GGA-PBEsol run on TiTaNbCo9 (space group No. 99), (001) in-plane biaxial strain of +1% finished: near-Fermi-level density of states (DOS, window half-width ≈ 0.4 eV) = 1.191 states/eV per atom